V3Ga2 (P4/mbm) by PBEsol (remark: without LO-TO splitting) → maximum zone-center phonon frequency (no LO-TO splitting) 372 1/cm
Sc4GeTe4 (C2/m) by PBEsol (remark: without LO-TO splitting) → maximum zone-center phonon frequency (no LO-TO splitting) 253 1/cm
Sr2BiI (R-3m) by PBEsol (remark: without LO-TO splitting) → maximum zone-center phonon frequency (no LO-TO splitting) 131 1/cm
ZrTi2Nb2N5 (I4mm) by PET-OMAD-S (machine-learned potential) (remark: without LO-TO splitting) → maximum zone-center phonon frequency (no LO-TO splitting) 617 1/cm
InAlBP3 (Pmn2_1) by PBEsol (remark: without LO-TO splitting) → maximum zone-center phonon frequency (no LO-TO splitting) 673 1/cm
NbRhPtCu (I-4m2) by PBEsol (remark: without LO-TO splitting) → maximum zone-center phonon frequency (no LO-TO splitting) 208 1/cm
HfPtPdCu (I-4m2) by PET-MAD-S 1.6 (machine-learned potential) (remark: without LO-TO splitting) → maximum zone-center phonon frequency (no LO-TO splitting) 182 1/cm
Pb5SSe2Te2 (Imm2) by MACE-MPA-0 (machine-learned potential) (remark: without LO-TO splitting) → maximum zone-center phonon frequency (no LO-TO splitting) 201 1/cm